First-principles data

formula & symmetry & functional & remark & result \\
\hline
CsC₄O₂N₂H₃S & C2/m & r²SCAN & - & V_zz(S) 21.6 ×10²¹ V/m²; quadrupole asymmetry parameter for sulfur 0.59; magnitude of C_Q(S) 36.3 MHz; position of the highest-frequency peak in the sulfur NQR spectrum 19.2 MHz \\
Ag₂MnSiS₄ & I4̄2m & r²SCAN & - & mean Bader basin volume V_Bader of Ag 21.8 Å^3; mean Bader basin volume V_Bader of Mn 14.5 Å^3; mean Bader basin volume V_Bader of Si 6.0 Å^3; mean Bader basin volume V_Bader of S 26.8 Å^3 \\
Ba₂AlAsSe₅ & Pnma & r2SCAN+rVV10 & - & occupation n_5p per Ba atom 6.0; centroid of the occupied Ba 5p PDOS (E_VBM = 0) -12.12 eV; occupation n_3p per Al atom 1.8; occupation n_4s per As atom 1.8; centroid of the occupied As 4s PDOS (E_VBM = 0) -9.82 eV; occupation n_4p per As atom 2.8 \\
Ba5Al & P4/mmm & r²SCAN & - & compression modulus 11 GPa \\
Li₂GaAlSi₂O₈·2H₂O & P2₁ & r²SCAN & - & mean atomic volume 10.7 Å³/atom \\
Sc₆Fe₂Sn & Immm & r²SCAN & - & average partial charge on scandium by Bader partitioning 1.14 e; average partial charge on iron by Bader partitioning -2.24 e; average partial charge on tin by Bader partitioning -2.37 e \\
SrLaZn₂ & P4/mmm & r²SCAN & - & calculated energy gap 0.00 eV \\
V₄Mo₃Fe & P4/mmm & r²SCAN & - & formation enthalpy -0.10 eV/atom \\
TiTa3B4 & Pmm2 & r²SCAN & - & N(E_F) with SOC 0.22 per eV per atom; cohesive energy with SOC 7.40 eV/atom \\
Sc4MgRu2Ga & R-3m & r²SCAN & - & ρλ product along the least favorable axis 25.3 ×10⁻¹⁶ Ω m² \\
cadmium phosphite (CdHPO₃) & R3̄ & r²SCAN & - & convex hull distance ΔE_hull 0.0 meV per atom; cohesive energy E_c 4.23 eV/atom; crystallographic density D_x 4.29 g/cm³ \\
Ti₃PtN & Imma & r²SCAN & - & CIELAB lightness 75; CIELAB red-green coordinate a* 2; CIELAB yellow-blue coordinate b* 4; CIELAB chroma C* 5 \\
Rb₂ScPaSe₄ & P2/m & r2SCAN+rVV10 & - & partial DOS of Sc 3d states at E_F per eV and Sc atom 0.80; partial DOS of Pa 6d states at E_F per eV and Pa atom 0.40; partial DOS of Pa 5f states at E_F per eV and Pa atom 1.45; partial DOS of Se 4p states at E_F per eV and Se atom 0.039 \\
Sr₂Au₅Ge & I4mm & r²SCAN & - & mean Bader basin volume V_Bader of Sr 20.1 Å^3; mean Bader basin volume V_Bader of Au 29.3 Å^3; mean Bader basin volume V_Bader of Ge 16.6 Å^3 \\
BaCaPt & P4/nmm & r²SCAN & metallic, and in good metals electrons carry most of the heat & ratio of bulk modulus to shear modulus 3.19; speed of sound (longitudinal) 2.79 km/s; shear sound velocity 1.31 km/s; mean sound velocity v_m 1.48 km/s; Debye temperature θ_D 140 K; minimum lattice thermal conductivity κ_min 0.30 W/m·K \\
Pd8Cu & I4/mmm & r²SCAN & - & total magnetic moment per atom 0.05 Bohr magnetons per atom \\
Y₂Ru₂B₂C & C2/m & r²SCAN & - & C44 61.3 GPa; C55 77.5 GPa; C66 64.4 GPa; C15 12.5 GPa; C25 12.3 GPa; C35 -22.3 GPa \\
NiRh₄Zn₅ & P4/mmm & r²SCAN & - & reflectance at a wavelength of 450 nm 50 %; reflectance at a wavelength of 550 nm 52 %; reflectance at a wavelength of 633 nm 52 %; reflectance at a wavelength of 650 nm 53 % \\
Fe₂CrAl & P4mm & r²SCAN & - & mean Bader basin volume V_Bader of Fe 15.2 Å^3; mean Bader basin volume V_Bader of Cr 11.5 Å^3; mean Bader basin volume V_Bader of Al 7.6 Å^3 \\
Ti₆MnSe₂ & P6̄2m & r²SCAN & - & compression modulus 129 GPa \\
MnTiO₄ & Cccm & r2SCAN+U & - & n-type DOS effective mass 5.9 m0; conduction band effective density of states N_c at 300 K 3.6e+20 per cm³; energy of the next same-spin conduction band above the lowest conduction band 0.00 eV; hole effective mass m_p* 2.2 m0; DOS effective mass m*_DOS (holes) 2.8 m0; effective density of states in the valence band at 300 K 1.2e+20 per cm³ \\
PdSe2 & R-3m & r2SCAN+rVV10 & - & wavelength of the dip in reflectivity 720 nm; R at the reflectance dip 52 % \\
MnSn & P6₃/mmc & r²SCAN & - & formation enthalpy 0.01 eV/atom \\
CoPd₃Al₆ & P3m1 & r²SCAN & - & shear modulus 74.2 GPa; Young's modulus 190 GPa; transverse contraction ratio 0.28; crystallographic density D_x 5.88 g/cm³; B 143 GPa; Ranganathan–Ostoja-Starzewski anisotropy index 0.09 \\
SmPSe4 & P-1 & r2SCAN+rVV10 & - & formation enthalpy -1.00 eV/atom \\
Mg14MnGa & Amm2 & r²SCAN & - & nearest-neighbour Mg–Ga distance 3.00 Å; nearest-neighbour Mg–Mn distance 3.00 Å; minimum Mg–Mg interatomic distance 3.04 Å \\
Au₂In₂Sn & Cmcm & HSE & - & calculated energy gap 0.00 eV \\
LiZnH₃ & P2₁/m & r2SCAN+rVV10 & - & average electron effective mass 0.64 m0 \\
HfZrCSb & P6₃mc & r²SCAN & - & nearest-neighbour Hf–C distance 2.30 Å; nearest-neighbour Zr–C distance 2.35 Å; nearest-neighbour Hf–Sb distance 2.99 Å \\
Mg₃HgPo₄ & P4̄3m & r2SCAN+rVV10 & - & V_zz(Mg) -0.155 ×10²¹ V/m²; quadrupole asymmetry parameter for magnesium 0.00; magnitude of C_Q(Mg) 0.745 MHz; position of the highest-frequency peak in the magnesium NQR spectrum 0.224 MHz; V_zz(Hg) 0.00 ×10²¹ V/m²; V_zz(Po) 39.2 ×10²¹ V/m² \\
Sc₂TaRu₃ & Cmmm & r²SCAN & - & interband imaginary permittivity ε″ at 0.5 eV 25; interband imaginary permittivity ε″ at 0.75 eV 18; interband imaginary permittivity ε″ at 1 eV 7.4; interband imaginary permittivity ε″ at 1.25 eV 10; interband imaginary permittivity ε″ at 1.5 eV 19; interband imaginary permittivity ε″ at 2 eV 23 \\
Tb₃Au₃Ga₈ & Immm & r²SCAN & - & volume-specific absorption cross-section σ_abs/V of a small sphere in H₂O (400–700 nm) 10 μm²/μm³; volume-specific absorption cross-section σ_abs/V of a small sphere in H₂O (700–1350 nm) 3.3 μm²/μm³ \\